Computed values

formula & system & theory & remark & enthalpy of mixing from the two-dimensional end members BiSbS$_3$ and BiSbSe$_3$ of the same structure type [meV per atom] \\
\hline
Bi3Sb3Se8S & sheet & PBE+D3(BJ) & doubtful: it includes the strain energy of another functional's geometry & -3.423 \\